Computed values

At the EAM (force field) level, Pt5Co in P4/mmm, No. 123 shows an incompressibility of 269 GPa.
At the PBEsol level, CaIrRhO6 in P-31m (on the lattice of SrIrRhO6) shows a mean NN distance of 2.009 angstrom and an average distance from the Ca site to its 6 nearest neighbors of 2.489 angstrom.
According to GAM, VWO5 in Cm has a magnetic moment of 0.1 μ_B/atom.
According to MS-PBEl, CoNb in R-3m, No. 166 (remark: doubtful: it includes the strain energy of another functional's geometry) has a ΔE_f of 0.2 eV atom⁻¹.